DFT results

crystal & system & theory & remark & lower limit of log10 of the uptake-rate ratio W(110)/SiO2 at 150 °C & lower limit of log10 of the uptake-rate ratio W(110)/SiO2 at 250 °C & upper limit of log10 of the uptake rate on W(110) over that on SiO2 at 150 °C & upper limit of log10 of the uptake rate on W(110) over that on SiO2 at 250 °C \\
\hline
clean (110) surface of tungsten in comparison with amorphous SiO2 bearing 4.1 OH per square nanometer & initial uptake of trimethylaluminium after the inhibitor acetic acid (100 Pa; a full layer wherever it stays), partial pressure of the precursor: 10 Pa & transition-state theory on r2SCAN+rVV10 (no better than guessing on published processes) & this method missed its lab check on sticking probabilities; first steps on ideal surfaces, not a film's selectivity; one patch of a glass that a learned potential made; the limits are for a further step that takes 1 s or no time; the slab has a lower form; this approach missed its lab check on selectivity; uptake on SiO2 may be too low; uptake on W(110) is rough & -25.0 & -20.0 & 3.5 & -14.0 \\